PBE+D3(BJ) run on BiAsSe2Te in R3m, rhombohedral finished: average volume per atom = 27 A^3/atom
GFN1-xTB (tight binding) run on In4P2AsSb in Pmm2, orthorhombic finished: average volume per atom = 29 A^3/atom
MACE-MPA-0 (machine-learned potential) run on In5GaAs6 in P-4m2, at 1.5 GPa finished: average volume per atom = 28 A^3/atom
GGA-PBE run on PbSi4CGe4 in Imm2, orthorhombic, under biaxial strain of +2% in the (001) plane finished: average volume per atom = 22 A^3/atom
GGA-PBEsol run on Ga2CO in P3m1, trigonal, at p = 2.5 GPa finished: average volume per atom = 12 A^3/atom
GGA-PBE run on calcium cobalt silicide (Ca4Co4Si3) in C2/c, monoclinic finished: average volume per atom = 18 A^3/atom
GGA-PBEsol run on hafnium tantalum tungsten carbide (HfTa2W2C5) in Imm2, orthorhombic finished: average volume per atom = 11 A^3/atom
PET-OMAD-S (machine-learned potential) run on Cd5MgSe3Te3 in P3m1, trigonal finished: average volume per atom = 31 A^3/atom